[HSE12s] SrMn2Sb2 (space group P-3m1, No. 164) (remark: not the ground state; doubtful: it relaxed to a cell whose proportions differ from the given one's by over 8%): largest local magnetic moment (spin contribution) = 4.773 μB